Calculated properties

- half-Heusler HfRhAs [F-43m]: r²SCAN lattice constant a 6.045 Å